First-principles data

hydroxylated monoclinic HfO2(-111) surface with 2.3 terminal and 2.3 bridging OH groups per nm², reaction MoO2Cl2 → MoO2Cl* + Cl* at a full inhibitor layer of (dimethylamino)trimethylsilane (bound by SiMe3(NMe2) + H* → SiC3H9* + C2H7N; 3.1 per nm²), 1.31 nm² cell, gas at 10 Pa by transition-state theory on optB88-vdW//r²SCAN+rVV10 (remark: not checked against measurements; from a constrained structure, not a true saddle; in the adsorbed product the ligand only bridges to the surface; the top may be a constrained point on the way into the layer; the top of the way in, as none of the reaction's own was located; with estimated vibrations) → log10 k_r (reverse reaction, k_r in s⁻¹) at 400 °C 6.1
clean (110) facet of W, reaction Hf(NMe2)4 → C8H23HfN4* + H* (by C-H scission; Hf(NMe2)4 = tetrakis(dimethylamido)hafnium) at a full inhibitor layer of octylphosphonic acid (bound by OctPO3H2 → PC8H18O3* + ½ H2; 5.4 per nm²), 1.48 nm² cell by optB88-vdW//r²SCAN+rVV10 (remark: not checked against measurements; a surface atom is drawn up, over an unknown barrier; from a constrained structure, not a true saddle; its electronic state is in doubt) → E_TS − E(separated reactants) 12.36 eV, activation energy from the adsorbed state 13.19 eV, inhibitor-induced shift in transition-state energy (inhibited minus uninhibited surface, each at its best site) 15.28 eV
methylated amorphous SiO2 (a model of SiOCH), with 2.8 Si-CH3 and 1.4 OH per nm², carrying the product of O-H* + Mo(NMe2)4 → O-Mo(NMe2)3* + HNMe2, reaction Mo(NMe2)3* + H2 → MoH(NMe2)2* + HNMe2, 1.45 nm² cell by rev-vdW-DF2//r²SCAN+rVV10 (remark: not checked against measurements; one patch of a glass that a learned potential made; the reference surface isn't in its lowest form; the reference surface relaxed to a lower form; the slab may have a lower form) → E_TS − E(separated reactants) 0.99 eV
TiN (100), bare, reaction [C4H9S]* + GaMe3 → Me* + [C4H9S]GaMe2 (GaMe3 = trimethylgallium) at a full inhibitor layer of butanethiol (bound by BuSH → C4H9S* + ½ H2; 5.6 per nm²), 1.78 nm² cell, gas at 10 Pa by transition-state theory on rev-vdW-DF2//r²SCAN+rVV10 (remark: not checked against measurements; from a constrained structure, not a true saddle; in the adsorbed product the ligand only bridges to the surface; the products lie above the transition state; the reference layer relaxed to a lower form; the top may be a constrained point on the way into the layer; with estimated vibrations) → log10 k_r (reverse reaction, k_r in s⁻¹) at 250 °C 9.7
bare Ru(0001), reaction Ru(EtCp)2 → C14H17Ru* + H* (by C-H scission; Ru(EtCp)2 = bis(ethylcyclopentadienyl)ruthenium) at a full inhibitor layer of butyltrihydroxysilane (bound by Si(nBu)(OH)3 → SiC4H11O3* + ½ H2; 5.1 per nm²), 1.57 nm² cell, gas at 10 Pa by transition-state theory on r²SCAN+rVV10 (remark: not checked against measurements; from a constrained structure, not a true saddle; the final products' energy is unknown; with estimated vibrations) → base-10 logarithm of the per-site net rate in s⁻¹ at 150 °C, assuming no competing reactions -49.3, base-10 logarithm of the per-site net rate in s⁻¹ at 250 °C, assuming no competing reactions -40.2, base-10 logarithm of the per-site net rate in s⁻¹ at 350 °C, assuming no competing reactions -33.9
bare Cu(111), reaction RuO4 → RuO3* + O* at a full inhibitor layer of butyl(dimethylamino)dimethylsilane (bound by SiMe2(nBu)(NMe2) → SiC8H20N* + ½ H2; 1.3 per nm²), 1.48 nm² cell by r²SCAN+rVV10 → Ru–O distance between the reacting atoms in the transition state 2.95 Å, Ru–Cu distance between the reacting atoms in the transition state 2.80 Å, O–Cu distance between the reacting atoms in the transition state 1.85 Å
(110) face of molybdenum with a half monolayer of atomic oxygen adsorbed in threefold hollow positions (2×1 periodicity), bis(cyclopentadienyl)ruthenium adsorbed, 1.12 nm² cell by rev-vdW-DF2//r²SCAN+rVV10 (remark: not checked against measurements) → E_ads of the molecule (negative = bound) -0.67 eV
bare cubic TaN(100), distorted, HfCl4 adsorbed on a full inhibitor layer of ethanol (bound by EtOH → C2H5O* + ½ H2; 7.8 per nm²), 1.54 nm² cell by rev-vdW-DF2//r²SCAN+rVV10 (remark: not checked against measurements; its electronic state is in doubt; the ideal slab's distortion is peculiar to this cell) → E_ads of the molecule (negative = bound) -0.32 eV